DFT results

With DFT (PBEsol), we obtain for a neutral missing cobalt atom in SrCo2As2 in I4/mmm, tetragonal (25-atom simulation cell, with respect to the elemental phases) a formation enthalpy of 0.49 eV. With DFT (PBEsol), we obtain for the Ni3Bi4 (001) surface in C2/m, monoclinic (5.4 Å slab) a mean density of states in a window of roughly ±0.2 eV centred on EF of 0.540 states/eV per atom. With DFT (PBE), we obtain for Mn2IrAu in P4/mmm, tetragonal (remark: not the ground state) a mean density of states in a window of roughly ±0.2 eV centred on EF of 1.010 states/eV per atom, an average band velocity magnitude at EF of 2.874 10⁵ m/s, a spin polarization around the Fermi energy of 16.38 % and a largest local magnetic moment (spin contribution) of 3.513 μB. With r2SCAN+rVV10+SOC, we obtain for the PtNiSi2 (010) surface in Pmc21, orthorhombic (17.6 Å slab) a mean density of states in a window of roughly ±0.2 eV centred on EF of 0.412 states/eV per atom. With MACE-MPA-0 (machine-learned potential), we obtain for the (110) surface of IrPd in P4/mmm (5.8 Å film) a surface formation energy of 2.09 J m-2. Calculations on the hexagonal CdTe (10-10) surface (4.0 Å slab) with DFT (PBEsol) yield a conduction band minimum below the vacuum level of 3.58 eV. As measured, CdTe (F-43m) has an electron affinity of 4.28 eV (p-type). With MS2, we obtain for yavapaiite-type BaMoP2O8 a total magnetic moment per atom of 0.17 Bohr magnetons per atom. With optB88-vdW, we obtain for the PtSb2 (10-10) surface in P-3m1, trigonal (3.5 Å slab) (remark: doubtful: it includes the strain energy of another functional's geometry) a surface formation energy of 0.74 J m-2.